First-principles data

formula	case	method	remark	net Ir growth per cycle (200 °C) [atoms/nm²]	net Ir growth per cycle (300 °C) [atoms/nm²]	net Ir growth per cycle (400 °C) [atoms/nm²]
thermal ALD of Ir on Ir(211) using Ir(acac)(CO)₂ and H₂	doses: 10 Pa for 2 s then 100 Pa for 10 s, with 5 s purges, acac: acetylacetonate	a mean-field microkinetic model on r²SCAN+rVV10//rev-vdW-DF2 (worse than guessing on published processes)	this model missed its lab check; every site acts as a step edge in the model; the precursor already loosens a ligand as it lands; the model has no sink for the precursor's carbon, so any that stays limits growth; self-limited growth	3.9	4.3	5.8